Mn2MgO8 (P-3m1) by rVV10 => heat of formation -1.7 eV per atom
MgSrF2 (R-3m) by DFT (LDA) => heat of formation -2.7 eV per atom
ZnCuSr (P4/nmm) by DFT-r2SCAN => heat of formation -0.1 eV per atom
Ti2PbMgO6 (Pmm2) by DFT (LDA) (remark: doubtful: it includes the strain energy of another functional's geometry) => heat of formation -2.9 eV per atom
TiIr2Ga (I4/mmm) by PET-OMat-S (machine-learned potential) => heat of formation -0.8 eV per atom
Bi3Al3K2CsH3 (R3) by DFT-r2SCAN => heat of formation -0.4 eV per atom
Mg3O2Se (Immm) by PBEsol+D3(BJ) => heat of formation -2.0 eV per atom
RuIrGe4 (P4/mmm) by RPA@r2SCAN => heat of formation 0.0 eV per atom
Zn3RhZr3Ge2 (P-62m) by DFT-PBEsol => heat of formation -0.7 eV per atom
HfIr2B2 (I4/mmm) by DFT-r2SCAN => heat of formation -0.7 eV per atom
HgSn2MgTe4 (P2/m) by DFT-r2SCAN => heat of formation -0.4 eV per atom
AlB5Sb5As (Pm) by DFT-HSE06 => heat of formation 0.2 eV per atom
Fe2Zn3 (P-3m1) by optB88-vdW (remark: doubtful: it includes the strain energy of another functional's geometry) => heat of formation 0.1 eV per atom
SnIrTiLi (F-43m) by mBEEF => heat of formation -0.8 eV per atom
Hg4Cd2Se3S3 (P1) by r2SCAN+rVV10 => heat of formation -0.4 eV per atom
ZnCaF4 (I4_1/a) by DFT-PBEsol => heat of formation -3.1 eV per atom
Al2GaN2P (P3m1) by DFT (LDA) (remark: doubtful: it includes the strain energy of another functional's geometry) => heat of formation -0.8 eV per atom
Cd4SSe2Te (Cm) by DFT-r2SCAN => heat of formation -0.7 eV per atom
MgCa4S5 (Immm) by DFT (LDA) => heat of formation -2.2 eV per atom
La2SrSe3 (P-3m1) by DFT-HSE06 => heat of formation -2.2 eV per atom
Ni5Fe (P4/mmm) by DFT-PBEsol => heat of formation 0.0 eV per atom
ZnSmMg (P-62m) by PET-OMat-S (machine-learned potential) => heat of formation -0.3 eV per atom
Hf4CN (I-4m2) by PET-OMAD-S (machine-learned potential) => heat of formation -1.0 eV per atom
Ti2S (P6_3/mmc) by PET-OMAD-S (machine-learned potential) => heat of formation -1.1 eV per atom